DFT results

Q: What does rigid-ion Morse (force field) give for tetragonal Ca₂O₆SnTi in No. 87 (remark: doubtful: the cell and its end members may not have kept one structure)?
A: The energy of mixing from CaTiO3 and CaSnO3 in the I4/mcm structure is 0.922 meV/atom.